{"formula": "Mo thermal ALD process Mo(C6H6)2/O3/H2 on Mo(321)", "case": "doses: 10 Pa for 2 s then 100 Pa for 10 s then 100 Pa for 10 s, with 5 s purges", "xc": "a mean-field microkinetic model on rev-vdW-DF2 (worse than guessing on published processes)", "remark": "this model missed its lab check; every site acts as a step edge in the model; the precursor already loosens a ligand as it lands; the model has no sink for the precursor's carbon, so any that stays limits growth; saturation is unsure, as dense layers rebuild the surface; no growth of Mo, with solid MoO2 favoured; that may be false, as this functional puts deposition too far uphill; the lack of growth may be false, as a ligand can't leave in the model", "net number of Mo atoms deposited per unit area per cycle at 100 °C [atoms/nm²]": 0.00, "net number of Mo atoms deposited per unit area per cycle at 200 °C [atoms/nm²]": 0.00, "net number of Mo atoms deposited per unit area per cycle at 300 °C [atoms/nm²]": 0.00}